CuAlSSe (Cc) | PBE | formation energy -0.73 eV/atom
Mo1 Nb1 Ru6 (P4/mmm, No. 123), (001) biaxial strain, ε = +3% | PBE | density of states within about 0.2 eV of the Fermi level 1.099 states/eV per atom | energy relative to the unstrained cell 28.05 meV/atom | mean in-plane stress, positive in tension 10.05 GPa
Hf1 O9 Pb3 Sn1 Zr1 (Pm, No. 6), -0.5% axial strain in the [100] direction | revPBE | computed smallest direct gap 2.953 eV
orthorhombic TiNiSi, under biaxial strain of +3% in the (100) plane, other dimensions fixed | PET-MAD-S 1.6 (machine-learned potential) | energy relative to the unstrained cell 26.02 meV/atom | mean in-plane stress, positive in tension 10.12 GPa
Ag1 H4 Na1 Pd1 (P4/nmm, No. 129) | PBE | volume 12.1 Å³/atom
Ba2ZrSnO6 (P4/mmm) | PBEsol | mean electron effective mass 0.31 m_e
Hf2Ag (I4/mmm) | SCAN | density of states within about 0.2 eV of the Fermi level 0.366 states/eV per atom | mean Fermi velocity 5.033 10⁵ m/s
alpha-quartz germanium dioxide (P3₂21, No. 154) | PBEsol+D3(BJ) | computed band gap 3.20 eV; vs observed: band gap 6.6 eV (hexagonal, quartz type)
Co2 Ga1 Nd1 Sn1 (P4/nmm, No. 129) | PBE | formation energy -0.32 eV/atom
GaN (gallium nitride), +0.5% axial strain in the [11-20] direction | Tersoff (force field) | lowest optical phonon at the zone centre (negative if imaginary) 153.1 cm⁻¹
Al4 Ga1 In1 N6 (Cm, No. 8), (100) biaxial strain, ε = +0.8% | PBEsol | volume 11.5 Å³/atom
GeBiSbS4, sheet, +1.6% biaxial strain in its plane | PW91 (remark: doubtful) | work function 5.97 eV